When cubic Mo₃Zn₂N [P4₁32] is calculated with GAM, the calculated gap between the highest occupied and lowest unoccupied levels is 0.000 eV.